{"compound": "(1 3 0)-oriented Ga₄SiS₄ surface", "space_group": "I4̄, #82", "method": "r²SCAN", "surface energy [J/m^2]": 0.65}